Simulation summary

Compound, Symmetry, System, Functional, Atomic volume [Å^3/atom]
Al2TiO5, "Pnnm, no. 58", biaxially strained by +2% in the (010) plane, PET-MAD-S 1.6 (machine-learned potential), 12.0